| formula | symmetry | case | theory | volume per atom [Å3/atom] |
|---|---|---|---|---|
| PbGe | P63mc | -0.75% biaxial strain in the (11-20) plane | GGA-PBEsol | 31 |